Simulation summary

Th2Co2In (P4/mbm) was studied in GGA-PBEsol, where its formation energy per atom equals -0.38 eV atom⁻¹.
TaGe (P213) was studied in r²SCAN, where its formation energy per atom equals -0.32 eV atom⁻¹.